Calculations on PbS (lead(II) sulfide) (P6_3mc, hexagonal) with r²SCAN+rVV10 shifted to the HSE06 gap yield a refractive index at 589 nm (E ⊥ c) of 3.79 and a refractive index at 589 nm for light polarized along c of 4.12. When PbS (Fm-3m) is measured, the refractive index is 3.91 (average index) and the refractive index is 4.2. With r²SCAN shifted to the HSE06 gap, we obtain for LiNbAs2O6 (C2, monoclinic) a refractive index approximately perpendicular to (001) at a wavelength of 589 nm of 1.97, a nb(589 nm) of 2.00 and a RI at 589 nm (vibration direction 5° from a) of 2.21. With r²SCAN+U shifted to the HSE06 gap, we obtain for orthorhombic erbium chromite a refractive index at 589 nm for light polarized along a of 2.15, a nb(589 nm) of 2.11 and a refractive index at 589 nm for light polarized along c of 2.13. Calculations on CsNa2SbS4 (I-42m) with r²SCAN+rVV10 shifted to the HSE06 gap yield a refractive index at 589 nm (E ⊥ c) of 2.07 and a refractive index at 589 nm for light polarized along c of 2.04. Calculations on Bi2Te3 (bismuth(III) telluride) (C2/m, monoclinic) with r²SCAN+rVV10 shifted to the HSE06 gap yield a RI at 589 nm (vibration direction 39° from a) of 4.25, a nb(589 nm) of 6.90 and a n at 589 nm along the indicatrix axis 44° from the crystallographic c axis of 6.59. As measured, Bi2Te3 (phase not stated) has a refractive index of 9.2 (single crystal, in the basal plane, over 8-14 um wavelength). With r²SCAN+rVV10 shifted to the HSE06 gap, we obtain for C5H3N3O5 (Pna2_1, orthorhombic) a refractive index at 589 nm for light polarized along a of 1.94, a nb(589 nm) of 2.03 and a refractive index at 589 nm for light polarized along c of 2.12. Calculations on Ti4V2O9 (Cc, monoclinic) with r²SCAN+U shifted to the HSE06 gap yield a refractive index n for 589 nm light polarised nearly normal to the b–c plane of 3.52, a n at 589 nm along the indicatrix axis 6° from the crystallographic c axis of 3.43 and a nb(589 nm) of 3.70. With r²SCAN+rVV10 shifted to the HSE06 gap, we obtain for K2MgCdSb2 (P-4m2) a refractive index at 589 nm (E ⊥ c) of 3.56 and a refractive index at 589 nm for light polarized along c of 3.26. Calculations on C14H12CoF2O6 (P2_1/c, monoclinic) with r²SCAN+rVV10 shifted to the HSE06 gap yield a n at 589 nm along the indicatrix axis 20° from the crystallographic c axis of 1.47, a nb(589 nm) of 1.74 and a RI at 589 nm (vibration direction 30° from a) of 1.81. With r²SCAN shifted to the HSE06 gap, we obtain for La2CuScS5 (Cmc21) a refractive index at 589 nm for light polarized along a of 2.77, a nb(589 nm) of 3.04 and a refractive index at 589 nm for light polarized along c of 2.85. With r²SCAN+U shifted to the HSE06 gap, we obtain for inverse spinel nickel gallate (Imma, orthorhombic) a refractive index at 589 nm for light polarized along a of 1.96, a nb(589 nm) of 1.98 and a refractive index at 589 nm for light polarized along c of 1.97. Calculations on CsTlF2 (C2/m) with r²SCAN shifted to the HSE06 gap yield a n at 589 nm along the indicatrix axis 44° from the crystallographic c axis of 1.77, a nb(589 nm) of 1.78 and a RI at 589 nm (vibration direction 16° from a) of 1.79. With r²SCAN shifted to the HSE06 gap, we obtain for BaCaAg2P2 (P-3m1) a refractive index at 589 nm (E ⊥ c) of 4.11 and a refractive index at 589 nm for light polarized along c of 3.73. With r²SCAN+U shifted to the HSE06 gap, we obtain for Na3Co3MnO8 (R-3m, rhombohedral) a refractive index at 589 nm (E ⊥ c) of 2.36 and a refractive index at 589 nm for light polarized along c of 2.04. With r²SCAN+rVV10 shifted to the HSE06 gap, we obtain for GaGeCl (Cmcm) a refractive index at 589 nm for light polarized along a of 3.71, a nb(589 nm) of 2.69 and a refractive index at 589 nm for light polarized along c of 2.85. Calculations on La3ScSe6 (Cmc2_1, orthorhombic) with r²SCAN+rVV10 shifted to the HSE06 gap yield a refractive index at 589 nm for light polarized along a of 2.76, a nb(589 nm) of 2.69 and a refractive index at 589 nm for light polarized along c of 2.76.